Calculated properties

GFN1-xTB (tight binding) gives monoclinic GeSi₅ (Cm) an average volume per atom of 24.0 A^3/atom.
PBEsol predicts that Si2GeSn (P3m1) (+1% uniaxial strain along [0001]) has a near-Fermi-level density of states (DOS, window half-width ≈ 0.2 eV) of 0.101 states/eV per atom.
PBE gives Pb2CdSeTe2 (I4mm) (+3% biaxial strain in the (001) plane, other dimensions held) (remark: doubtful) a near-Fermi-level density of states (DOS, window half-width ≈ 0.2 eV) of 0.052 states/eV per atom.
PBE+U predicts that KLa2VO6 (C2/m) has a largest local magnetic moment (spin contribution) of 0.000 μ_B.
PBEsol predicts that VSiC2 (P3m1) has a density ρ of 3.942 g cm⁻³, a nearest-neighbor distance averaged over all atoms of 1.902 Å, a unit-cell edge length a of 3.101 Å, a unit-cell parameter c of 15.64 Å and a mean V-site bond distance (CN = 4) of 1.946 Å.
HSE06 gives tetragonal YSc₄N₅ (I4/m) ((110)-plane biaxial strain: +2%) a computed Eg (direct) of 1.745 eV.
PBEsol predicts that orthorhombic Fe₅Co₃PtNi (Amm2) has a magnetic moment per atom of 1.81 Bohr magnetons per atom.
PBE predicts that LaYO3 (P3m1) (+4.5% biaxial strain in the (10-10) plane, other dimensions held) has a computed band gap of 3.84 eV.
PET-OMat-S (machine-learned potential) predicts that trigonal Fe₃Co₁₀Mn (P3m1) has a formation enthalpy of 0.04 eV atom⁻¹.
PBEsol predicts that tetragonal Rb₃PtO₂ (P4₂/mnm) (remark: doubtful: it includes the strain energy of another functional's geometry) has a formation enthalpy of -0.91 eV atom⁻¹.
SevenNet-0 (machine-learned potential) predicts that monoclinic Sc₆InN₇ (C2/m) has a formation enthalpy of -1.66 eV atom⁻¹.
rigid-ion Morse (force field) predicts that orthorhombic Sn₂GeSiO₈ (Pmmm) has a bulk elastic modulus of 254 GPa.
PET-OMat-S (machine-learned potential) gives ZrTiH2 (Pmm2) a lowest optical-branch frequency at the BZ center (negative for an imaginary mode) of 62.44 cm^-1.
AM05 predicts that PbFCl-type CaFCl has a computed band gap of 5.61 eV.
PET-OMAD-S (machine-learned potential) predicts that HfPtGe2 (Pmn21) (remark: without LO-TO splitting) has a highest optical phonon frequency at Γ of 235 cm^-1.
r²SCAN gives monoclinic Au₃AlGa₂S₃Se₃ (Cm) a near-Fermi-level density of states (DOS, window half-width ≈ 0.4 eV) of 0.204 states/eV per atom.